Q: What does TASK on r2SCAN+rVV10 geometries give for a shorted capacitor of polar (Pca21) Hf0.5Zr0.5O2 (001) between W(110) electrodes (8 cation planes thick, ordered alloy, bcc W strained to fit the film, abrupt single-domain model, polarization counted from cubic fluorite, with Pt in place of the metal of the electrode's first plane at its top interface, polarized away from the top interface) (remark: not checked against measurements; an electrode reconstructed)?
A: The shift of the electron Schottky barrier at the upper interface relative to the unmodified interface is 0.75 eV.

Q: What does LDA on r2SCAN+rVV10 geometries give for a short-circuited Mo(110)/wurtzite Al₀.₆₇Sc₀.₃₃N(0001)/Mo(110) capacitor (8 cation planes thick, ordered alloy with zigzag chains of the rarer cation, bcc Mo strained to fit the film, abrupt single-domain model, with Ru in place of the metal of the electrode's first plane at its top interface, polarized toward the top interface) (remark: not checked against measurements; an electrode reconstructed)?
A: The shift of the electron Schottky barrier at the upper interface relative to the unmodified interface is -0.08 eV.

Q: What does PBEsol on r2SCAN+rVV10 geometries give for a ferroelectric Pca2_1 Hf₀.₅Zr₀.₅O₂(001) film sandwiched between Mo(110) electrodes under short-circuit conditions (8 cation layers thick, ordered cation sublattice, bcc Mo matched to the film's in-plane cell, single-domain model with abrupt interfaces, polarization taken relative to cubic fluorite, W-substituted first electrode plane at the top interface, polarization pointing toward that interface) (remark: not checked against measurements)?
A: The shift of the electron Schottky barrier at the upper interface relative to the unmodified interface is 0.47 eV.

Task: estimate the r2SCAN+rVV10 result for a shorted thin-film capacitor of wurtzite-structured Al₀.₆₇Sc₀.₃₃N(0001) with Ti-terminated TiN(111) as top and bottom electrodes (8 cation planes thick, ordered alloy with zigzag chains of the rarer cation, rock-salt TiN strained to fit the film, single domain, with Al in place of the metal of the electrode's first plane at its top interface, polarized toward the top interface) (remark: not checked against measurements; the electrode is strained by up to 5.6%).
Answer: shift of the electron Schottky barrier at the upper interface relative to the unmodified interface -0.14 eV